First-principles data

formula & case & theory & remark & result \\
\hline
a-InGaZnO (In:Ga:Zn = 1:2:1) & Zn atom (bonded to 5 O at 1.94 to 2.23 Å), defect-free, melt-quenched sample 5 & HSE06 on r²SCAN geometries & such values missed their lab check; a learned potential made the glass & ⁶⁷Zn quadrupole coupling constant (C_Q) -14.0 MHz \\
bare (110)-oriented GaAs substrate & etch step CH2F2(g) → CH2F (on 1 As) + F (on 1 Ga) (CH2F2 breaking its C-F bond), cell area 1.35 nm² & HSE06-D3(BJ)//r²SCAN+rVV10 & not checked against measurements & adsorption energy of the pre-reaction complex (negative if exothermic) -0.32 eV; E_rxn (product minus isolated reactants) -0.90 eV \\
3C-GaP & antimony in an interstitial position, lowest-energy structure on the migration pathway & PBEsol & a rival form or path lies close; not checked against measurements & relaxation volume in charge state +1 with the Fermi level at the valence band maximum 35.2 Å3; ΔV_rel (q = +1, E_F = E_C) 31.8 Å3 \\
monoclinic Ga₂O₃ & pair made of lithium at the gallium position and zirconium at the gallium position, charge 0, spin 1/2, on the Ga site with 4 O at a mean 1.84 Å and the Ga site with 6 O at a mean 2.00 Å, about C1 symmetry, nucleus: Ga with 4 O at 1.83 to 1.86 Å, 3.28 Å from the atom with the most spin & r²SCAN on HSE06 geometries & the sign means little, as η is near 1 & ⁶⁹Ga quadrupolar coupling constant C_Q 15.8 MHz \\
monoclinic HfO₂ & pair made of tungsten at the hafnium position and hydrogen in an interstitial position, net magnetization 1 μB (q = +2), 2 μB (q = +1), metastable geometry for q = +1 & r²SCAN + one-dimensional multiphonon theory with HSE06 coupling & the spin is unsure; the pair isn't bound at some charges; from an extrapolated curve; other routes probably dominate; such values missed their lab check badly, and real capture can be far faster & σ_n (direct multiphonon, 300 K, q = +2) 5.3e-17 cm² \\
monoclinic ZrO₂(1̄11) surface, hydroxylated to 2.3 terminal OH nm⁻² and 2.3 bridging OH nm⁻², with 2.3 H₂O nm⁻² & reaction O-H* + SiH2(NEt2)2 → O-SiH2(NEt2)* + HNEt2 (first ligand exchange), 1.33 nm² supercell & rev-vdW-DF2//r²SCAN+rVV10 & r2SCAN+rVV10 missed its lab check on barriers; a higher saddle may lie on the way; the saddle covers only part of the step & forward barrier from an intermediate state 0.20 eV; transition-state energy relative to the separated reactants -1.02 eV; barrier for the back reaction of the adsorbed products 0.18 eV; overall activation energy, largest rise from any state to a later one, with desorption included 0.72 eV \\
Ta substituting for Mo at the (112)[1-10] symmetric tilt grain boundary in C11b MoSi2 & one solute atom per 0.82 nm² & r2SCAN & not checked against measurements & energy to transfer the solute from a substitutional site in bulk MoSi₂ to its most stable site on either fracture surface -0.19 eV \\
rutile TiO2 with 2 Y for Ti and 1 O vacancy in 8 formula units & lowest arrangement found, (101) film clamped to the lattice of SnO2, space group P1 & PBEsol & not checked against measurements; the film keeps a shear from its dopants' order & imposed in-plane lattice strain via the basal cell edge (+ = tensile) 0.45 %; ε_in-plane imposed through lattice constant c (tensile strain positive) 2.93 % \\